Computed values

[DFT-r2SCAN] YbCoIn5 (P4/mmm), neutral native cobalt interstitial, 28-atom cell: spin polarisation near the Fermi level = -4.30 %, largest spin moment on one atom = 1.677 μB